First-principles data

When a substitutional C impurity at the O site in A-La₂O₃ (N↑ − N↓ equivalent to 1 μB at q = -1 and 0 μB at q = -2) is calculated with HISS (remark: such values missed their lab check), the emission width at 0 K (electron capture at charge -1) is 0.42 eV.
When a substitutional Ni impurity at the Zr site in monoclinic O₂Zr (overall spin moment 2 μB when the defect charge is +2, 1 μB when it is +1, metastable arrangement when it is +1) is calculated with HSE06 hybrid DFT (remark: the same atoms are lower as another defect; such values missed their lab check), the emission width at 0 K (electron capture at charge +2) is 0.47 eV.
We ran DD-r2SCAN on a complex of a N vacancy defect and an Al vacancy defect in aluminum nitride AlN (N↑ − N↓ equivalent to 0 μB at q = +2 and 1 μB at q = +1) (remark: the spin is unsure; may be a broken-symmetry spin state; such values missed their lab check) and found that its emission width at 0 K (electron capture at charge +2) is 0.54 eV.
When a complex of H in an interstitial position and a substitutional Mg impurity at the Al site in α-Al₂O₃ (overall spin moment 1 μB when the defect charge is -1, 0 μB when it is -2, metastable arrangement when it is -1) is calculated with r2SCAN meta-GGA (remark: one charge is never the lowest (negative U); the pair isn't bound at some charges; such values missed their lab check), the emission width at 0 K (hole capture at charge -2) is 0.84 eV.
We ran r2SCAN meta-GGA on a complex of a substitutional W impurity at the Hf site and a substitutional Si impurity at the Hf site in monoclinic HfO₂ (P2₁/c) (overall spin moment 2 μB when the defect charge is 0, 1 μB when it is -1, metastable arrangement when it is -1) (remark: the host also self-traps holes; such values missed their lab check) and found that its emission width at 0 K (hole capture at charge -1) is 0.47 eV.
We ran DD-r2SCAN on C on Si's site next to a vacancy of O in α-quartz SiO2 (P3221) (net spin 0 μB at charge +2 and 1 μB at charge +1, in a metastable form at charge +1) (remark: one charge is never the lowest (negative U); an unsure charge correction; such values missed their lab check) and found that its emission width at 0 K (electron capture at charge +2) is 0.55 eV and its emission width at 0 K (hole capture at charge +1) is 1.00 eV.
We ran r2SCAN meta-GGA on Cl on C's site next to interstitial C in 4H-SiC (P63mc) (on the hexagonal site of C, net spin 1 μB at charge 0 and 0 μB at charge -1) (remark: it has rearranged away from the named sites; such values missed their lab check) and found that its emission width at 0 K (hole capture at charge -1) is 0.45 eV.
We ran DD-r2SCAN on a substitutional Cd impurity in Si (N↑ − N↓ equivalent to 2 μB at q = 0 and 1 μB at q = -1) (remark: the spin is unsure; such values missed their lab check) and found that its emission width at 0 K (hole capture at charge -1) is 0.09 eV.